Formula & Space group & Case & Theory & Remark & Isotropic ²⁹Si hyperfine parameter A$_{iso}$ [MHz] & ²⁹Si dipolar hyperfine coupling T (A∥ = a$_{iso}$ + 2T) [MHz] \\
\hline
diamond cubic Si & Fd-3m & Ga on Si's site next to interstitial Mn, charge +1, spin 5/2, about C3v symmetry, nucleus: Si with 3 Si at 2.35 to 2.40 Å, 1 Ga at 2.49 Å and 1 Mn at 2.71 Å, 2.71 Å from the atom with the most spin, mean of 3 alike & r2SCAN on HSE06 geometries & the isotropic part lacks core polarization & -6.30 & -1.92 \\
4H-silicon carbide & P6$_3$mc, #186 & N$_\text{i}$-Ti$_\text{Si}$ associate, 4H polytype, charge +2, spin 1/2, on the quasi-cubic site of Si, about Cs symmetry, nucleus: Si with 1 N at 1.83 Å and 3 C at 1.83 to 1.88 Å, 1.83 Å from the atom with the most spin & HSE06 & the isotropic part lacks core polarization & 12.1 & 0.19 \\